SnZnO3 (No. 12) by GGA-PBE => shortest distance between two atoms 1.936 Å
BiSbS2I2 (No. 31), two-dimensional crystal, 2L by PBE+D3(BJ) => cleavage energy 0.46 J/m2